compound  case  functional  remark  thermochemical threshold energy at 0 K [eV]
gas-phase dissociative electron attachment e⁻ + MoCl3(NEt2) → MoCl2(NEt2) + Cl⁻  -  B2GP-PLYP-D3(BJ)//ωB97X-D3(BJ)  not checked against measurements  0.02
gas-phase dissociative ionization e⁻ + OsMe3 → OsMe2⁺ + CH3 + 2 e⁻  -  B2GP-PLYP-D3(BJ)//ωB97X-D3(BJ)  not checked against measurements  10.13
gas-phase ion-pair formation e⁻ + PCl2(OEt) → PCl2⁻ + OEt⁺ (rearranged) + e⁻  -  ωB97M-V//ωB97X-D3(BJ)  not checked against measurements  8.40
the gas-phase dissociative electron attachment e⁻ + GaBr3(py) → GaBr2(py)⁻ (as loosely held pieces) + Br  py: pyridine  B2GP-PLYP-D3(BJ)//ωB97X-D3(BJ)  not checked against measurements  1.49
gas-phase dissociative ionization e⁻ + Ga(OiPr) → Ga + OiPr⁺ (rearranged) + 2 e⁻  -  ωB97M-V//ωB97X-D3(BJ)  not checked against measurements  9.66
gas-phase ion-pair formation e⁻ + SnF4(py) → SnF4⁻ + pyridine⁺ + e⁻  py: pyridine  PBE0-D3(BJ)//ωB97X-D3(BJ)  not checked against measurements  7.74
the gas-phase dissociative ionization e⁻ + InH2Et → InHEt + H⁺ + 2 e⁻  -  PBE0-D3(BJ)//ωB97X-D3(BJ)  not checked against measurements  16.51
gas-phase dissociative ionization e⁻ + allyl → CH2CHCH + H⁺ + 2 e⁻  parent molecule: allyl radical  B2GP-PLYP-D3(BJ)//ωB97X-D3(BJ)  not checked against measurements  18.18